Computed values

With PBEsol ΔSCF on r²SCAN+rVV10 geometries, we obtain for a surface Rh atom (bonded to H and 9 Rh; level with the adsorbate-free surface's top heavy atom; one of 3 alike) beside reacted HCl (split into Cl (on Rh) and H (on Rh)) on pristine rhodium (111) substrate (coverage 1.01 per nm²) (remark: other products may be lower) an E_B(Rh 3d5/2) (E_F = 0, calibrated to one experimental line) of 306.79 eV and a rhodium 3d5/2 core-electron binding energy shift (ΔCEBE) from the same level in the substrate of -0.43 eV.